MACE-MPA-0 (machine-learned potential) gives trigonal AlGe2Nd in P-3m1, trigonal an elastic constant C44 of 31.44 GPa, a highest zone-centre vibration of the computed cell of 262.4 cm⁻¹, a Poisson's ratio (Hill average) of 0.360, a longitudinal speed of sound in a polycrystal of 4.093 km/s, a transverse speed of sound in a polycrystal of 1.913 km/s and an elastic Debye temperature of 227.2 K. rigid-ion Morse (force field) predicts that trigonal Ge2O6Zr in P-31m, trigonal has an elastic constant C44 of 175.7 GPa, a Poisson's ratio (Hill average) of 0.262, a longitudinal speed of sound in a polycrystal of 8.914 km/s, a transverse speed of sound in a polycrystal of 5.062 km/s and an elastic Debye temperature of 766.5 K. SevenNet-0 (machine-learned potential) gives hexagonal AsCaCu in P-6m2, hexagonal an elastic constant C44 of 17.18 GPa, a Poisson's ratio (Hill average) of 0.335, a longitudinal speed of sound in a polycrystal of 4.532 km/s, a transverse speed of sound in a polycrystal of 2.259 km/s and an elastic Debye temperature of 275.9 K. PET-MAD-S 1.6 (machine-learned potential) predicts that Ba4CaF10 in I4/m has an elastic constant C44 of 26.73 GPa, a Poisson's ratio (Hill average) of 0.314, a longitudinal speed of sound in a polycrystal of 4.616 km/s, a transverse speed of sound in a polycrystal of 2.402 km/s and an elastic Debye temperature of 303.1 K. PET-MAD-S 1.6 (machine-learned potential) predicts that WC-type NTa has an elastic constant C44 of 203.2 GPa, a Poisson's ratio (Hill average) of 0.168, a longitudinal speed of sound in a polycrystal of 6.059 km/s, a transverse speed of sound in a polycrystal of 3.827 km/s and an elastic Debye temperature of 568.2 K. PET-OMat-S (machine-learned potential) predicts that tetragonal Cu2V in I4/mmm, tetragonal has an elastic constant C44 of 97.13 GPa, a Poisson's ratio (Hill average) of 0.360, a longitudinal speed of sound in a polycrystal of 5.228 km/s, a transverse speed of sound in a polycrystal of 2.447 km/s and an elastic Debye temperature of 355.1 K. DFT-PBEsol gives HgGa2Po4 in I-42m an elastic constant C44 of 14.27 GPa, a Poisson's ratio (Hill average) of 0.328, a longitudinal speed of sound in a polycrystal of 2.454 km/s, a transverse speed of sound in a polycrystal of 1.241 km/s and an elastic Debye temperature of 128.2 K. PET-OMat-S (machine-learned potential) predicts that Co6Pd in R-3m has an elastic constant C44 of 76.86 GPa, a Poisson's ratio (Hill average) of 0.275, a longitudinal speed of sound in a polycrystal of 5.623 km/s, a transverse speed of sound in a polycrystal of 3.130 km/s and an elastic Debye temperature of 457.9 K. DFT-PBEsol gives Hg5SeTe4 in Cm (remark: doubtful: it relaxed to a cell whose proportions differ from the given one's by over 8%) an elastic constant C44 of 10.11 GPa, a Poisson's ratio (Hill average) of 0.362, a longitudinal speed of sound in a polycrystal of 2.767 km/s, a transverse speed of sound in a polycrystal of 1.286 km/s and an elastic Debye temperature of 133.9 K. PET-OMat-S (machine-learned potential) predicts that tetragonal S4Zr5 in I4/m, tetragonal has an elastic constant C44 of 58.46 GPa, a highest zone-centre vibration of the computed cell of 311.5 cm⁻¹, a Poisson's ratio (Hill average) of 0.273, a longitudinal speed of sound in a polycrystal of 5.418 km/s, a transverse speed of sound in a polycrystal of 3.027 km/s and an elastic Debye temperature of 367.2 K. PET-OMat-S (machine-learned potential) predicts that tetragonal Co4NiPt4 in I4/mmm, tetragonal has an elastic constant C44 of 115.5 GPa, a Poisson's ratio (Hill average) of 0.291, a longitudinal speed of sound in a polycrystal of 4.395 km/s, a transverse speed of sound in a polycrystal of 2.386 km/s and an elastic Debye temperature of 335.6 K. PET-OMAD-S (machine-learned potential) gives rhombohedral ordered In0.8Ga0.2As in R3m, rhombohedral an elastic constant C44 of 22.46 GPa, a Poisson's ratio (Hill average) of 0.292, a Vickers hardness (empirical estimate) of 3.899 GPa, a longitudinal speed of sound in a polycrystal of 3.991 km/s, a transverse speed of sound in a polycrystal of 2.163 km/s and an elastic Debye temperature of 239.0 K.